First-principles data

- Co2AuS4 (I41/amd): DFT-r2SCAN average DOS within approximately ±0.4 eV of the Fermi level 0.423 states/eV per atom